First-principles data

We ran HSE06 on r2SCAN+rVV10 geometries on tetragonal (P42/nmc) Hf0.5Zr0.5O2 with Sc on 6.25% of the cation sites and compensating vacancies on 1.56% of the O sites (clamped to the polar phase's (111) plane at -2% biaxial strain, in its own lowest orientation, one quasi-random Hf15Zr15Sc2O63 cell) (remark: the same calculation in r2SCAN+rVV10 missed its lab check; the tetragonal cell is distorted, and is tetragonal only on average) and found that its ΔE vs. polar Pca21 film is 9.2 meV per formula unit.
When the polar Pca2₁ phase of ZrO2 with 3.12 cat.% Sr and compensating vacancies on 1.56% of O sites (clamped to the polar phase's (111) plane at -1% biaxial strain, in its own lowest orientation, one quasi-random Zr31SrO63 cell) is calculated with LDA (remark: not checked against measurements), the ΔE vs. polar Pca21 film is 0.0 meV per formula unit.
When m-HfO2 (P21/c) (clamped to the polar phase's (011) plane at -1% biaxial strain, in its own lowest orientation) is calculated with r2SCAN (remark: not checked against measurements), the ΔE vs. polar Pca21 film is -4.7 meV per formula unit.
When the polar Pca2₁ phase of HfO2 with 3.12 cat.% Mg and compensating vacancies on 1.56% of O sites (clamped to the polar phase's (111) plane at -2% biaxial strain, in its own lowest orientation, one quasi-random Hf31MgO63 cell) is calculated with LDA (remark: not checked against measurements), the ΔE vs. polar Pca21 film is 0.0 meV per formula unit.
When the polar Pca2₁ phase of HfO2 with 3.12 cat.% Ba and compensating vacancies on 1.56% of O sites (clamped to the polar phase's (111) plane at +2% biaxial strain, in its own lowest orientation, one quasi-random Hf31BaO63 cell) is calculated with LDA (remark: not checked against measurements), the ΔE vs. polar Pca21 film is 0.0 meV per formula unit.
We ran HSE06 on r2SCAN+rVV10 geometries on antipolar orthorhombic (Pbca) HfO2 doped with 3.12 cat.% Ca, charge-compensated by oxygen vacancies on 1.56% of the O sites (clamped to the polar phase's (001) plane at -3% biaxial strain, in its own lowest orientation, one quasi-random Hf31CaO63 cell) (remark: not checked against measurements) and found that its ΔE vs. polar Pca21 film is -96.8 meV per formula unit.
We ran PBEsol on antipolar Pbca-HfO2 with 6.25% of the host cations replaced by cerium (clamped to the polar phase's (001) plane at -2% biaxial strain, in its own lowest orientation, one quasi-random Hf30Ce2O64 cell) (remark: not checked against measurements) and found that its ΔE vs. polar Pca21 film is -41.2 meV per formula unit.
We ran r2SCAN+rVV10 on tetragonal (P42/nmc) ZrO2 with Gd on 6.25% of the cation sites and compensating vacancies on 1.56% of the O sites (clamped to the polar phase's (001) plane at +2% biaxial strain, in its own lowest orientation, one quasi-random Zr30Gd2O63 cell) (remark: this method missed its lab check; the tetragonal cell is distorted, and is tetragonal only on average) and found that its ΔE vs. polar Pca21 film is 6.3 meV per formula unit.